r²SCAN+U+rVV10 run on monoclinic MnSO3·3H2O in #14 finished: B/G ratio = 2.40, P-wave velocity VP = 5.54 km s⁻¹, transverse acoustic velocity = 2.87 km s⁻¹, mean acoustic wave velocity = 3.21 km s⁻¹, Debye temperature = 460 K, κL,min = 1.5 W/m-K
r2SCAN run on monoclinic La3NiGe3 in #12 finished: logarithmic volume derivative of the magnetic moment = 0.12, K = 68.0 GPa